{"compound": "am-InGaZnO4", "system": "O atom (of a hydroxyl; neighbours Ga at 1.89 Å (which has 4 O), Ga at 1.89 Å (4 O); H at 1.005 Å; 1.0 Å from the defect) at interstitial H (charge +1; as a hydroxyl; nearest metals Ga at 2.4 Å, Zn at 2.6 Å, Ga at 2.6 Å, Ga at 3.1 Å and Zn at 3.1 Å)", "method": "LAK on r2SCAN geometries", "remark": "such values missed their lab check; a learned potential made the glass", "NQCC C_Q for ¹⁷O [MHz]": 6.67, "EFG tensor asymmetry": 0.57}